At the HSE06 level, a complex of a Sc-on-Si substitution and a vanadium-on-Si substitution in 4H-SiC (4H polytype, charge +1, spin 1/2, on the quasi-cubic site of Si and the quasi-cubic site of Si, about C1 symmetry, nucleus: Si with 4 C at 1.86 to 1.88 Å, 1.86 Å from the atom with the most spin, mean of 2 alike) (remark: the isotropic part lacks core polarization) shows a weakest principal silicon-29 hyperfine coupling of 27.4 MHz, a ²⁹Si A-tensor principal component of second-largest magnitude of 28.6 MHz and a largest-magnitude principal value of the ²⁹Si hyperfine tensor of 29.8 MHz. According to HSE06, substitutional Bi in Si (charge 0, spin 1/2, about Td symmetry, nucleus: Si with 4 Si at 2.36 Å, 4.48 Å from the atom with the most spin, mean of 6 alike) (remark: the cell is far too small for this state; the isotropic part lacks core polarization) has a weakest principal silicon-29 hyperfine coupling of -24.6 MHz, a ²⁹Si A-tensor principal component of second-largest magnitude of -24.8 MHz and a largest-magnitude principal value of the ²⁹Si hyperfine tensor of -25.0 MHz.